DFT results

| compound | space group | system | theory | theoretical direct band gap [eV] |
|---|---|---|---|---|
| Sn3S4Se2 | - | 2D form, biaxial strain ε∥ = +1.5% | HSE06@PBE | 1.778 |
| ordered Ge1.5Si1.5C | Pmm2, No. 25 | - | DFT-HSE06 | 0.509 |